Al2O3 (amorphous, 7.2 surface F per nm²), surface O atom (bonded to 2 Al, and to Si of the adsorbate; 2.1 Å below the adsorbate-free surface's top heavy atom) beside reacted SiF4 (split into F3Si (on Al, F and O) and F (on Al)), adsorbed at an areal density of 0.90/nm² / r²SCAN+rVV10 (remark: one small patch, and a learned potential made the glass; the surface is metastable, as it has a lower form; other products may be lower) / minimum O–Al bond length 1.82 angstrom / maximum O–Al bond length 1.99 angstrom / distance from surface O to the bonded Si atom of the adsorbate 1.66 angstrom